Calculated properties

Within HSE, an O vacancy with added H near the interface of SiO2 on the polar faces of GaN (1.2 Å deep in a-SiO2 on Ga-face GaN (0001), interface 1) (remark: one site in one model; not checked against measurements) is found to have a binding energy E_b referenced to an isolated H atom, positive for a bound state, with the defect charge unchanged at 0 of 2.37 eV.

Within transition-state theory on rev-vdW-DF2 on r2SCAN+rVV10 geometries, one Ar atom in amorphous MgAl2O4 (remark: not checked against measurements; a learned potential made the glass; uncertain by an order of magnitude or more; a real film may be far more permeable; in some cells a lower path may be missing) is found to have a lg P at 25 °C (permeability P in mol/(m·s·Pa), dilute permeant, median over 5 cells) of -89.5, a lg P at 200 °C (permeability P in mol/(m·s·Pa), dilute permeant, median over 5 cells) of -61.6 and a lg P at 400 °C (permeability P in mol/(m·s·Pa), dilute permeant, median over 5 cells) of -47.5.

the Ag(111) surface carrying 4.6 adsorbed nitrogen atoms per nm², with no termination before adsorption (lateral cell area of 0.86 nm²) was studied in rev-vdW-DF2//r2SCAN+rVV10 (remark: a rebuilt layer, which a real surface needn't reach; r2SCAN+rVV10 missed its lab check on level shifts), where its E_vac − E_F equals 5.00 eV and its work-function difference, modified minus unmodified surface equals 0.26 eV.

an O vacancy near the interface of orthorhombic HfO2(100) on amorphous Al2O3 (2.8 Å into the orthorhombic HfO2 from interface 2, at a site bonded to 4 Hf) was studied in HISS (remark: one site in one model; a nearby site is lower; a lower state of another sort isn't counted; the same calculation in HSE06 missed its lab check), where its effective correlation energy U_eff at charge state +1 equals -0.06 eV.

A Fe_{Ta} center in Ta4N5 [I4/m] (Δμ_i ≤ 0 and vacancy E_f ≥ 0 as the only bounds on the rich limits, no limits from other compounds) was studied in PBEsol on r2SCAN geometries (remark: not checked against measurements), where its defect formation energy of dissolved Fe, Ta-rich chemical potentials, bulk Fe reference equals 3.11 eV and its defect formation energy of dissolved Fe, N-rich chemical potentials, bulk Fe reference equals 0.28 eV.

Within r2SCAN+rVV10 on rescaled r2SCAN geometries, C trapped at a vacancy of Al in PtAl2 [Fm-3m] (remark: not checked against measurements; the lowest interstitial has a host atom off its site, which may take a high barrier to reach; in the undisturbed crystal it would dissolve less, bind to vacancies more strongly and perhaps move faster) is found to have a log₁₀ c_v for 50% C trapping at 100 °C (c_v in vacancies per host atom) of -7.3, a log₁₀ c_v for 50% C trapping at 400 °C (c_v in vacancies per host atom) of -3.9 and a log₁₀ c_v for 50% C trapping at 800 °C (c_v in vacancies per host atom) of -2.3.

Within RPBE//r2SCAN+rVV10, the reaction O-H* + InMe3 → O-InMe2* + CH4 (first ligand exchange) on GaAs(110) with OH on every surface Ga and H on every surface As, one per atom (1.35 nm² slab cell) (remark: not checked against measurements) is found to have an energy of adsorption before reaction, with negative values for bound states of 0.00 eV, an overall reaction energy, from separated reactants to separated products of -0.96 eV, a ΔE_rxn from the separated reactants to the adsorbed products, prior to desorption of -0.89 eV and a desorption energy of the gas-phase product of -0.07 eV.

H interstitial in 4:1:1 (In:Sn:Zn) amorphous In-Sn-Zn oxide (n = 18 electron-trap sites, E_F = E_CBM) was studied in r²SCAN (remark: a learned potential made the glass; not checked against measurements), where its fraction of sites with thermodynamically stable charge state +1 equals 100 %.

Within HSE, a Cl_{i} center in GaAlSb2 [P-4m2] (atomically ordered alloy) (remark: a lower state may be missing; spin-orbit coupling matters here, and is left out; this method missed its lab check) is found to have a transition level (+1/−1) above E_v of 0.41 eV and a transition level (+1/−1) below E_c of 0.68 eV.

Within r²SCAN, silica (SiO2) [P42/mnm] (rutile-type, pulled along [110] with all other stress components at zero) (remark: not checked against measurements; approximate; only a few wavevectors were tested) is found to have a true stress at the onset of the first instability (soft phonon mode) of 22.4 GPa and an engineering strain at which the crystal first becomes unstable in tension of 4.9 %.

Within GGA-PBEsol, randomly distributed substitutional Nb on Ir sites in iridium (Ir) [Fm-3m] (5.8 defects per 100 lattice sites) is found to have a g(E_F), electronic density of states per atom at the Fermi level of 0.85 states/(eV atom).

Within r²SCAN, cleavage along a (100) plane decorated with H interstitials in copper (Cu) [Fm-3m] (1 H per 4 primitive in-plane unit cells (planar density 3.92 × 10¹⁴ cm⁻²), electrically neutral cell, fracture plane between layers initially 1.79 Å apart) (remark: not checked against measurements) is found to have a change in unrelaxed cleavage energy per H atom with respect to the pristine crystal of -0.51 eV, a σ_max of the rigid traction–separation curve of 21.5 GPa and a relative change in maximum cleavage stress compared with the pristine crystal of -8.8 %.